Simulation summary

Q: What does HSE06 give for a (001)-oriented surface of LaBrI2 (P2_1/m, #11) (film 15.0 angstroms in thickness)?
A: The calculated band-gap energy is 3.71 eV.

Task: estimate the HSE06+D3(BJ) result for Ni2SeS3 (P-3m1, #164).
Answer: calculated band-gap energy 0.00 eV

Task: estimate the r2SCAN+D3(BJ) result for a 2D sheet of HfSSe (Cm, #8) (2 ML).
Answer: calculated band-gap energy 1.09 eV

Task: estimate the LDA result for a sheet of ZrSn2SSe5 (Cm) (2 layers).
Answer: calculated band-gap energy 0.24 eV

Q: What does HSE06 give for Ba5P4 (Cmce, #64)?
A: The calculated band-gap energy is 1.60 eV.

Task: estimate the HSE06 result for Ba2Cu3AgO4 (C2/m, #12).
Answer: calculated band-gap energy 2.95 eV

Q: What does HSE12s give for a (100) thin film of Hf4Se (thickness ≈ 8 Å)?
A: The calculated band-gap energy is 0.00 eV.

Task: estimate the PBEsol result for MgHf4Zn5 (P4/mmm, #123).
Answer: calculated band-gap energy 0.00 eV

Q: What does HSE06 give for a (11-20)-oriented surface of Ti3Pt2NiGe3 (P3m1, #156) (film 8.2 angstroms in thickness)?
A: The calculated band-gap energy is 0.33 eV.

Task: estimate the HSE06 result for a (10-10)-oriented surface of Hf3RhPd2Al3 (P-62m, #189) (film 6.2 angstroms in thickness).
Answer: calculated band-gap energy 0.00 eV

Task: estimate the HSE06 result for the (10-11) surface of CaY3 (P63/mmc) (8.5 Å film).
Answer: calculated band-gap energy 0.00 eV

Q: What does vdW-DF2 give for a (010)-oriented surface of Hg3SeTe2 (Imm2, #44) (film 20.3 angstroms in thickness)?
A: The calculated band-gap energy is 0.00 eV.